DFT results

* Si0.5Ge0.5(100) surface in which each Si–Ge dimer has OH on Si and H on Ge, with the OH alternating between the two sides of the row, reaction Ge-H* + MoOCl4 → Ge-MoOCl3* + HCl, slab cell with a surface area of 1.22 nm²: HSE06-D3(BJ)//r2SCAN+rVV10 (remark: not checked against measurements; one random arrangement of the alloy) ΔE_rxn (separated reactants → adsorbed products) -1.32 eV, net reaction energy with reactants and products at infinite separation -1.31 eV, energy of desorption of the volatile product 0.01 eV
* bare NiSi(010) surface, indexed in Pnma with b as the shortest axis, reaction Mo(CO)6 → MoC5O5* + CO*, slab cell with a surface area of 1.13 nm²: optB88-vdW//r2SCAN+rVV10 (remark: not checked against measurements; the slab has a lower form) ΔE_rxn (separated reactants → adsorbed products) -1.77 eV